Computed values

- TiTaN (titanium tantalum nitride) [#129], (001) slab, sites: 1: RPA, on RPBE's structures ΔE_H* (RPA) 0.42 eV, adsorption energy of OH in the random phase approximation -0.76 eV, RPA relative adsorption energy Ead(H) − Ead(OH) 1.18 eV
- Rb2Zn3O4 [C2/c], (110) surface, sites: 1: the study of adsorption in the RPA (on RPBE's orbitals and r2SCAN's structures) ΔE_H* (RPA) 0.43 eV